At the r²SCAN+rVV10 + SOC level, Cd-substituted h-BN monolayer with an adjacent V_N, Cd on the B sublattice, free-standing (remark: the electrons may not be bound; such values missed their lab check) shows a transition level above valence band (-1/-2) of 6.00 eV and a transition level relative to the vacuum level (-1/-2) of -0.04 eV.
According to r2SCAN meta-GGA, a Si vacancy with added 2 H near the interface of Si4O5N2 on Si(001) (1.0 Å into the Si from interface 1) (remark: one site in one model; shallow levels aren't counted; includes a wider rearrangement of the stack) has a stable charge across the gap of Si of 0.00 e.
At the ωB97M-V//ωB97X-D3(BJ) level, the gas-phase dissociation TeCl(SMe)⁺ → TeCl + SMe⁺ (rearranged) (remark: not checked against measurements) shows a dissociation energy at 0 K of 1.68 eV.
According to HSE06 hybrid DFT, interstitial Ag in zinc-blende AlP (F-43m) (with the pure elements as reservoirs) (remark: a lower state may be missing; not checked against measurements) has a formation energy with Fermi level in mid gap of 1.90 eV, a most stable charge with Fermi level in mid gap of 1 e and a formation energy with Fermi level at valence band top (charge +1) of 0.76 eV.
At the r²SCAN+rVV10 level, wurtzite GaN with Sr on 8.33% of the cation sites and Ge on 8.33% of the cation sites (stress-free, one quasi-random Ga40Sr4Ge4N48 cell, uniform polarization reversal through the layered hexagonal structure) shows a mean travel of the anions relative to the cations of 1.297 Å and an effective charge of an anion over its travel of -2.98 e.
At the r2SCAN meta-GGA level, a (0001) slab of Y (P6₃/mmc, #194) (17.1 Å slab, relaxed in the 1×1 cell, cut between atomic planes 2.85 Å apart) (remark: a lower, probably false magnetic state was set aside) shows a work function of 3.24 eV. When Y (hcp, P63/mmc) is measured, the work function is 3.1 eV (polycrystal).
According to r²SCAN + T-matrix and Boltzmann transport, Co on Zn's site in ZnInGaO4 (R3m) (ordered model, neutral, 3 unpaired electrons, 1e20 defects/cm³, averaged over directions) (remark: this method missed its lab check; leaves out scattering by the defect's spin or reorientation; the real, disordered material conducts heat much less well) has a lattice thermal conductivity at 300 K (free paths limited by boundaries to 20 nm) of 5.70 W/(m K), a lattice thermal conductivity at 300 K (free paths limited by boundaries to 100 nm) of 10.3 W/(m K) and a lattice thermal conductivity at 300 K (free paths limited by boundaries to 1000 nm) of 17.2 W/(m K).
According to transition-state theory with Eckart tunneling on ωB97M-V//ωB97X-D3(BJ), the gas-phase protolysis SiCl2(OCH3)2 + CH3OH → SiCl(OCH3)3 + HCl (remark: this method missed its lab check on rates; part of the path wasn't followed, so the barrier may be higher) has a log10 of the reaction probability per collision (100 °C, high-pressure limit) of -14.0, a log10 of the reaction probability per collision (200 °C, high-pressure limit) of -12.3, a log10 of the reaction probability per collision (300 °C, high-pressure limit) of -11.1 and a log10 of the reaction probability per collision (400 °C, high-pressure limit) of -10.2.